According to HSE12s, the VMo3(010) surface (Immm) (8.7 Å film) has a work function Φ of 4.65 eV.

At the PBEsol level, LaPdAuGe2 (P4/nmm) shows a cell volume per atom of 19.6 A^3/atom.

At the TASK level, TiTaNbRu3 (P4mm) shows a density of states N(E) averaged over approximately E_F ± 0.2 eV of 0.705 states/eV per atom.

At the SG4 level, the CaNiGa2(110) surface (Cmcm) (11.2 Å film) shows a work function Φ of 4.32 eV.

At the r2SCAN level, SrPt2GaAl (I-4m2) shows a lattice parameter along the a axis of 4.228 Å and a cell parameter along the c axis of 11.15 Å.

At the HISS+SOC level, the Be2ZnTe3(010) surface (Cc) (12.2 Å film) shows a calculated bandgap of 2.67 eV.

At the rev-vdW-DF2 level, Mg6Ga2N (Fm-3m) (remark: doubtful: it includes the strain energy of another functional's geometry) shows a ΔE_f of -0.23 eV atom⁻¹.

According to PBEsol, RhAgP2O8 (C2/m) has a density of states N(E) averaged over approximately E_F ± 0.4 eV of 0.500 states/eV per atom, a spin polarization near E_F of -2.20 % and a maximum local spin moment of 0.137 Bohr magnetons.

According to r2SCAN, TlMnVCl6 (P312) (remark: doubtful: the run may have ended in a false, metastable or unconverged electronic or spin state) has a density of states N(E) averaged over approximately E_F ± 0.4 eV of 0.399 states/eV per atom and a spin polarization near E_F of 100 %.

According to HSE06, the In4P3As(11-20) surface (R3m) (8.4 Å film) has a calculated bandgap of 1.82 eV.

At the PBEsol+D3 level, an ultrathin sheet of CdAt2 (R-3m) (4 layers) shows an E_vac − E_VBM of 5.71 eV.

At the r2SCAN level, the Pt3Cu2In(010) surface (Cmmm) (12.1 Å film) shows a density of states N(E) averaged over approximately E_F ± 0.2 eV of 0.372 states/eV per atom.

According to PET-MAD-S 1.6 (machine-learned potential), Te_Zn× in BeZnTe2 (P3m1) (36-atom cell, from the pure elements) has a formation energy of 3.58 eV.

According to r2SCAN, Se_P (next to 3 Nb and 3 Ti) in TiNb3C2P2 (P3m1) (1 in 8) has a lattice parameter along the a axis of 3.286 Å, a cell parameter along the c axis of 11.53 Å, a mean dopant–neighbour distance over the 6 closest atoms of 2.614 Å and a ΔV/V (per-atom volumes) of 0.800 %.

According to MACE-MPA-0 (machine-learned potential), In2Ga4PAs5 (P3m1) has a bulk elastic modulus of 59 GPa.

According to r2SCAN+rVV10, V_Mg× (next to 6 Mg and 6 Sc) in Mg5Sc4 (I4/mmm) (27-atom cell) (remark: doubtful: the average over energy may be far from the value at the Fermi level itself, and can even change the other way) has a density of states N(E) averaged over approximately E_F ± 0.4 eV of 0.943 states/eV per atom.

At the r2SCAN level, Li_i× in NiTeO4 (Imma) (24-atom cell) (remark: not the ground state; doubtful: the moment doesn't fit the electron count, so bands are partly filled on this k-mesh) shows a net spin magnetization integrated over the cell of 8.542 Bohr magnetons and a maximum local spin moment of 1.667 Bohr magnetons.

At the r2SCAN+D3(BJ)-ATM level, V_Ti× in Ti2AlC (R-3m) (28-atom cell) shows a density of states N(E) averaged over approximately E_F ± 0.4 eV of 0.476 states/eV per atom.

According to rev-vdW-DF2, B2 ruthenium aluminide has a density of states N(E) averaged over approximately E_F ± 0.4 eV of 0.764 states/eV per atom.

According to r2SCAN, the (001) surface of ScSbO4 (P21/c) (13.2 Å film) has an electron affinity of 4.42 eV.

According to PBEsol, the In2Ga2N3As(010) surface (Cm) (3.4 Å film) has an E_vac − E_VBM of 5.44 eV.

At the rev-vdW-DF2 level, an ultrathin sheet of Mo4Se7S (R3m) (1 layer) (remark: doubtful) shows an electron affinity of 4.09 eV.

According to PET-OMat-S (machine-learned potential), the MgCdS2(010) surface (Pmmn) (15.9 Å film) has a surface formation energy of 0.31 J m-2.

According to PBEsol, Te_Br in Cs2PtCl2Br2 (Pmm2) (1 in 8) has a calculated width of the largest electronic gap close to E_F of 1.141 eV and a calculated energy gap between occupied and unoccupied states of 0.000 eV.

According to PBEsol, Pb6STe5 (P-3m1) has a C13 of 36.52 GPa, a C33 of 66.35 GPa, a C44 of 45.70 GPa, a ν_VRH of 0.255, a speed of sound (longitudinal, polycrystalline) of 3.175 km/s and a transverse wave speed c_T in a polycrystalline solid of 1.821 km/s.

At the PET-OMat-S (machine-learned potential) level, Co5Ir7 (Cmmm) shows a θ_D from the mean sound velocity of 417.9 K.

At the LDA level, Ru2PtNiAl4 (P4/mmm) shows a density of states N(E) averaged over approximately E_F ± 0.4 eV of 0.313 states/eV per atom.

At the r2SCAN+D3(BJ) level, plutonium tribromide (Cmcm) shows a cell volume per atom of 29.5 A^3/atom.

At the rVV10 level, SnBiSe (P3m1) shows a calculated energy gap between occupied and unoccupied states of 0.077 eV.

At the r2SCAN level, SrInP (P4/nmm) shows a lattice parameter along the a axis of 4.349 Å, a cell parameter along the c axis of 9.237 Å, a theoretical density of 4.437 g cm⁻³, a mean distance to the closest neighbouring atom of 2.661 Å and a smallest interatomic separation of 2.453 Å.

According to r2SCAN, Ga_Au (site 3 of 4) in PdAu9Ag2 (P4/mmm) (1 in 36) has a lattice parameter along the a axis of 4.097 Å, a cell parameter along the c axis of 12.30 Å, a mean dopant–neighbour distance over the 12 closest atoms of 2.882 Å and a ΔV/V (per-atom volumes) of -0.238 %.

According to r2SCAN, V_K× (6-fold site) in potassium hexachlorocadmate (R-3c) (44-atom cell, from the pure elements) has a formation energy of 5.46 eV.